Computed values

crystal	system	theory	remark	result
3C-SiC (F-43m) with Ga on 3.7% of the Si sites (1.8×10²¹ cm⁻³)	periodic array of neutral dopants, at the undoped r2SCAN lattice, no spin-orbit coupling	HSE06 on r2SCAN geometries	not checked against measurements	doping-induced valence-band-edge shift ΔE_v for the lowest split component (minority spin) -0.390 eV; spectral weight of the lowest-energy component of the split valence band maximum in the minority-spin channel 25 %; ΔE on doping, 2nd-lowest split VBM level (minority spin) 0.312 eV; host VBM character of the second-lowest VBM-derived minority-spin level 73 %
InP (F-43m) with Bi on 3.12% of the P sites (6.1×10²⁰ cm⁻³)	periodic array of neutral dopants, at the undoped r2SCAN+rVV10 lattice, no spin-orbit coupling	DFT (r2SCAN)	not checked against measurements	valence band edge shift due to doping (lowest split component) -0.574 eV; weight of the lowest split VBM level in the spectral function 10 %; E_v(doped) − E_v(undoped) for the second-lowest sublevel of the split edge 0.114 eV; Bloch spectral weight of the second level of the split VBM in order of increasing energy 88 %
zinc-blende SiC (3C, F-43m) with 6.25% Al substitution on the C sublattice (3.0×10²¹ dopants/cm³)	periodic array of neutral dopants, at the undoped r2SCAN lattice, no spin-orbit coupling	DFT (r2SCAN)	not checked against measurements; its carriers are neither clearly free nor bound; the valence band edge is ill-defined	energy shift on doping of the lowest component of the split valence band maximum in the majority-spin channel -0.561 eV; weight of the valence band maximum (VBM) state in its lowest split level, majority spin 61 %; energy of the second-lowest majority-spin VBM-derived level relative to the undoped VBM 1.391 eV; share of the valence-band-edge spectral weight in its second-lowest split component (majority spin) 32 %
Se-doped β-Ga2O3 (C2/m, 2.78% of O sites substituted, 1.6×10²¹ cm⁻³)	periodic array of neutral dopants, site beside 3 Ga (1 of them tetrahedral), at the undoped r2SCAN lattice, no spin-orbit coupling	LAK on r2SCAN geometries	not checked against measurements	valence band edge shift due to doping (lowest split component) -0.134 eV; weight of the lowest split VBM level in the spectral function 59 %; E_v(doped) − E_v(undoped) for the second-lowest sublevel of the split edge -0.077 eV; Bloch spectral weight of the second level of the split VBM in order of increasing energy 11 %; shift on doping of the third-lowest level into which the valence band edge splits 0.761 eV; spectral weight of the third-lowest level into which the valence band edge splits 16 %
P63mc phase of ZnO incorporating 2.6×10²¹ Sb atoms per cm³ in place of 6.25% of its Zn atoms	periodic array of neutral dopants, at the undoped r2SCAN lattice, site symmetry 1, no spin-orbit coupling	DFT (r2SCAN)	not checked against measurements; another form is close in energy, and other methods may prefer it	valence band edge shift due to doping (lowest split component) -0.069 eV; weight of the lowest split VBM level in the spectral function 15 %; E_v(doped) − E_v(undoped) for the second-lowest sublevel of the split edge 0.011 eV; Bloch spectral weight of the second level of the split VBM in order of increasing energy 55 %
cubic In2O3 (Ia-3) doped with 1.9×10²¹ cm⁻³ Nb (6.25% of the In sites)	periodic array of neutral dopants, site beside 6 O, at the undoped r2SCAN lattice, site symmetry 2, no spin-orbit coupling	DFT (r2SCAN)	not checked against measurements; another form is close in energy, and other methods may prefer it	doping-induced valence-band-edge shift ΔE_v for the lowest split component (minority spin) -0.162 eV; spectral weight of the lowest-energy component of the split valence band maximum in the minority-spin channel 35 %; ΔE on doping, 2nd-lowest split VBM level (minority spin) -0.094 eV; host VBM character of the second-lowest VBM-derived minority-spin level 45 %
P6₃mc phase of GaN with 2.08% of its nitrogen atoms replaced by silicon (9.2×10²⁰ cm⁻³)	periodic array of neutral dopants, at the undoped r2SCAN lattice, no spin-orbit coupling	DFT (r2SCAN)	not checked against measurements; the valence band edge is ill-defined	energy shift on doping of the lowest component of the split valence band maximum in the majority-spin channel -0.150 eV; weight of the valence band maximum (VBM) state in its lowest split level, majority spin 68 %; energy of the second-lowest majority-spin VBM-derived level relative to the undoped VBM 0.645 eV; share of the valence-band-edge spectral weight in its second-lowest split component (majority spin) 26 %
Ge (Fd-3m) with Tl on 3.12% of the Ge sites (1.4×10²¹ cm⁻³)	periodic array of neutral dopants, at the undoped r2SCAN lattice, no spin-orbit coupling, conduction band edge taken at L	TASK on r2SCAN geometries	not checked against measurements	valence band edge shift due to doping (lowest split component) -1.110 eV; weight of the lowest split VBM level in the spectral function 9 %; E_v(doped) − E_v(undoped) for the second-lowest sublevel of the split edge 0.295 eV; Bloch spectral weight of the second level of the split VBM in order of increasing energy 88 %
cubic In2O3 (Ia-3) doped with 1.9×10²¹ cm⁻³ Y (6.25% of the In sites)	periodic array of neutral dopants, site beside 6 O, at the undoped r2SCAN lattice, site symmetry 2, no spin-orbit coupling	LAK on r2SCAN geometries	not checked against measurements; another form is close in energy, and other methods may prefer it	valence band edge shift due to doping (lowest split component) -0.102 eV; weight of the lowest split VBM level in the spectral function 17 %; E_v(doped) − E_v(undoped) for the second-lowest sublevel of the split edge -0.015 eV; Bloch spectral weight of the second level of the split VBM in order of increasing energy 76 %
P63mc phase of GaN incorporating 1.2×10²¹ Cd atoms per cm³ in place of 2.78% of its Ga atoms	periodic array of neutral dopants, at the undoped r2SCAN lattice, no spin-orbit coupling	DFT (r2SCAN)	not checked against measurements; its carriers are neither clearly free nor bound; the valence band edge is ill-defined	doping-induced valence-band-edge shift ΔE_v for the lowest split component (minority spin) -0.182 eV; spectral weight of the lowest-energy component of the split valence band maximum in the minority-spin channel 45 %; ΔE on doping, 2nd-lowest split VBM level (minority spin) 0.296 eV; host VBM character of the second-lowest VBM-derived minority-spin level 51 %
F-43m InP containing 6.1×10²⁰ cm⁻³ of C_In defects (3.12% of In sites)	periodic array of neutral dopants, at the undoped r2SCAN+rVV10 lattice, site symmetry 3m, no spin-orbit coupling	TASK on r2SCAN geometries	not checked against measurements; another form is close in energy, and other methods may prefer it	energy shift on doping of the lowest component of the split valence band maximum in the majority-spin channel -0.099 eV; weight of the valence band maximum (VBM) state in its lowest split level, majority spin 10 %; energy of the second-lowest majority-spin VBM-derived level relative to the undoped VBM -0.027 eV; share of the valence-band-edge spectral weight in its second-lowest split component (majority spin) 60 %; shift on doping of the third-lowest level into which the valence band edge splits (majority spin) 0.466 eV; spectral weight of the third-lowest level into which the valence band edge splits (majority spin) 18 %
InGaZnO4 (R3m) with Hf on 25% of the Zn sites (3.1×10²¹ cm⁻³)	crystal with Ga and Zn in separate layers, periodic array of neutral dopants, at the undoped r2SCAN lattice, no spin-orbit coupling	HSE06 on r2SCAN geometries	not checked against measurements; the valence band edge is ill-defined	valence band edge shift due to doping (lowest split component) -2.342 eV; weight of the lowest split VBM level in the spectral function 8 %; E_v(doped) − E_v(undoped) for the second-lowest sublevel of the split edge -1.083 eV; Bloch spectral weight of the second level of the split VBM in order of increasing energy 29 %; shift on doping of the third-lowest level into which the valence band edge splits -0.382 eV; spectral weight of the third-lowest level into which the valence band edge splits 21 %
c-Si (Fd-3m) at a substitutional Ga doping level of 3.9×10²⁰ cm⁻³ (atomic fraction 0.781%)	periodic array of neutral dopants, at the undoped r2SCAN lattice, no spin-orbit coupling	LAK on r2SCAN geometries	not checked against measurements	valence band edge shift due to doping (lowest split component) -0.475 eV; weight of the lowest split VBM level in the spectral function 8 %; E_v(doped) − E_v(undoped) for the second-lowest sublevel of the split edge 0.093 eV; Bloch spectral weight of the second level of the split VBM in order of increasing energy 91 %
zinc-blende SiC (3C, F-43m) with 3.7% Ge substitution on the C sublattice (1.8×10²¹ dopants/cm³)	periodic array of neutral dopants, at the undoped r2SCAN lattice, no spin-orbit coupling	DFT (r2SCAN)	not checked against measurements; the valence band edge is ill-defined	valence band edge shift due to doping (lowest split component) -0.303 eV; weight of the lowest split VBM level in the spectral function 61 %; E_v(doped) − E_v(undoped) for the second-lowest sublevel of the split edge 0.799 eV; Bloch spectral weight of the second level of the split VBM in order of increasing energy 35 %
4H polytype of SiC (P6₃mc) with aluminum substituted for 2.08% of its carbon atoms (1.0×10²¹ dopants per cm³)	periodic array of neutral dopants, site beside 4 Si (hexagonal), at the undoped r2SCAN lattice, site symmetry 3m, no spin-orbit coupling	TASK on r2SCAN geometries	not checked against measurements; another form is close in energy, and other methods may prefer it; the valence band edge is ill-defined	energy shift on doping of the lowest component of the split valence band maximum in the majority-spin channel -0.208 eV; weight of the valence band maximum (VBM) state in its lowest split level, majority spin 72 %; energy of the second-lowest majority-spin VBM-derived level relative to the undoped VBM 1.012 eV; share of the valence-band-edge spectral weight in its second-lowest split component (majority spin) 22 %
3C-SiC (F-43m) with In on 0.926% of the Si sites (4.5×10²⁰ cm⁻³)	periodic array of neutral dopants, at the undoped r2SCAN lattice, no spin-orbit coupling	DFT (r2SCAN)	not checked against measurements; its carriers are neither clearly free nor bound; the valence band edge is ill-defined	doping-induced valence-band-edge shift ΔE_v for the lowest split component (minority spin) -0.136 eV; spectral weight of the lowest-energy component of the split valence band maximum in the minority-spin channel 40 %; ΔE on doping, 2nd-lowest split VBM level (minority spin) 0.125 eV; host VBM character of the second-lowest VBM-derived minority-spin level 57 %
F-43m InP containing 3.1×10²⁰ cm⁻³ of Si_P defects (1.56% of P sites)	periodic array of neutral dopants, at the undoped r2SCAN+rVV10 lattice, no spin-orbit coupling	TASK on r2SCAN geometries	not checked against measurements	valence band edge shift due to doping (lowest split component) -0.293 eV; weight of the lowest split VBM level in the spectral function 17 %; E_v(doped) − E_v(undoped) for the second-lowest sublevel of the split edge 0.114 eV; Bloch spectral weight of the second level of the split VBM in order of increasing energy 82 %
4H polytype of SiC (P6₃mc) with arsenic substituted for 2.78% of its carbon atoms (1.3×10²¹ dopants per cm³)	periodic array of neutral dopants, site beside 4 Si (hexagonal), at the undoped r2SCAN lattice, site symmetry 3m, no spin-orbit coupling	TASK on r2SCAN geometries	not checked against measurements; another form is close in energy, and other methods may prefer it	valence band edge shift due to doping (lowest split component) -0.449 eV; weight of the lowest split VBM level in the spectral function 12 %; E_v(doped) − E_v(undoped) for the second-lowest sublevel of the split edge 0.100 eV; Bloch spectral weight of the second level of the split VBM in order of increasing energy 85 %
3C-SiC (F-43m) with N on 3.12% of the Si sites (1.5×10²¹ cm⁻³)	periodic array of neutral dopants, at the undoped r2SCAN lattice, site symmetry 3m, no spin-orbit coupling	LAK on r2SCAN geometries	not checked against measurements; the valence band edge is ill-defined	doping-induced valence-band-edge shift ΔE_v for the lowest split component (minority spin) -0.607 eV; spectral weight of the lowest-energy component of the split valence band maximum in the minority-spin channel 11 %; ΔE on doping, 2nd-lowest split VBM level (minority spin) -0.006 eV; host VBM character of the second-lowest VBM-derived minority-spin level 64 %; shift on doping of the third-lowest level into which the valence band edge splits (minority spin) 0.621 eV; spectral weight of the third-lowest level into which the valence band edge splits (minority spin) 20 %
Ge (Fd-3m) with In on 1.85% of the Ge sites (8.1×10²⁰ cm⁻³)	periodic array of neutral dopants, at the undoped r2SCAN lattice, no spin-orbit coupling, conduction band edge taken at L	LAK on r2SCAN geometries	not checked against measurements	valence band edge shift due to doping (lowest split component) -0.680 eV; weight of the lowest split VBM level in the spectral function 10 %; E_v(doped) − E_v(undoped) for the second-lowest sublevel of the split edge 0.190 eV; Bloch spectral weight of the second level of the split VBM in order of increasing energy 88 %
zinc-blende SiC (3C, F-43m) with 3.7% Bi substitution on the C sublattice (1.8×10²¹ dopants/cm³)	periodic array of neutral dopants, at the undoped r2SCAN lattice, no spin-orbit coupling	DFT (r2SCAN)	not checked against measurements; the valence band edge is ill-defined	valence band edge shift due to doping (lowest split component) -0.317 eV; weight of the lowest split VBM level in the spectral function 66 %; E_v(doped) − E_v(undoped) for the second-lowest sublevel of the split edge 1.000 eV; Bloch spectral weight of the second level of the split VBM in order of increasing energy 27 %
InGaZnO4 (R3m) containing 3.1×10²¹ cm⁻³ of Ti_Zn defects (25% of Zn sites)	crystal with Ga and Zn in separate layers, periodic array of neutral dopants, at the undoped r2SCAN lattice, no spin-orbit coupling	HSE06 on r2SCAN geometries	not checked against measurements; dopant states pin the Fermi level, so the carrier count is an estimate; the valence band edge is ill-defined	energy shift on doping of the lowest component of the split valence band maximum in the majority-spin channel -2.018 eV; weight of the valence band maximum (VBM) state in its lowest split level, majority spin 10 %; energy of the second-lowest majority-spin VBM-derived level relative to the undoped VBM -0.941 eV; share of the valence-band-edge spectral weight in its second-lowest split component (majority spin) 24 %; shift on doping of the third-lowest level into which the valence band edge splits (majority spin) -0.714 eV; spectral weight of the third-lowest level into which the valence band edge splits (majority spin) 10 %
4H polytype of SiC (P6₃mc) with nitrogen substituted for 6.25% of its silicon atoms (3.0×10²¹ dopants per cm³)	periodic array of neutral dopants, site beside 4 C (quasi-cubic), at the undoped r2SCAN lattice, site symmetry m, no spin-orbit coupling	TASK on r2SCAN geometries	not checked against measurements; another form is close in energy, and other methods may prefer it; the valence band edge is ill-defined	doping-induced valence-band-edge shift ΔE_v for the lowest split component (minority spin) -0.343 eV; spectral weight of the lowest-energy component of the split valence band maximum in the minority-spin channel 14 %; ΔE on doping, 2nd-lowest split VBM level (minority spin) -0.147 eV; host VBM character of the second-lowest VBM-derived minority-spin level 9 %; shift on doping of the third-lowest level into which the valence band edge splits (minority spin) 0.026 eV; spectral weight of the third-lowest level into which the valence band edge splits (minority spin) 46 %
β-Ga2O3 (C2/m) with Br on 2.78% of the O sites (1.6×10²¹ cm⁻³)	periodic array of neutral dopants, site beside 3 Ga (1 of them tetrahedral), at the undoped r2SCAN lattice, no spin-orbit coupling	HSE06 on r2SCAN geometries	not checked against measurements; forms that distort the whole host were lower	valence band edge shift due to doping (lowest split component) -0.226 eV; weight of the lowest split VBM level in the spectral function 28 %; E_v(doped) − E_v(undoped) for the second-lowest sublevel of the split edge 0.017 eV; Bloch spectral weight of the second level of the split VBM in order of increasing energy 9 %; shift on doping of the third-lowest level into which the valence band edge splits 0.192 eV; spectral weight of the third-lowest level into which the valence band edge splits 54 %